Simulation summary

## Co(iPr-dad)2 adsorbed on Co/Si-terminated CoSi(100) precovered with 1.9 N(CH3)2 per nm², 1.56 nm² cell, iPr-dad: 1,4-diisopropyl-1,4-diazabutadiene
rev-vdW-DF2 results
minimum adsorbate–surface H–Co distance: 1.81 Å
minimum adsorbate–surface N–Si distance: 2.10 Å
minimum adsorbate–surface C–Co distance: 2.02 Å
longest C-C bond length in the adsorbate: 1.53 Å
largest Co-N bond length inside the adsorbate: 1.97 Å
largest C-N bond length inside the adsorbate: 1.50 Å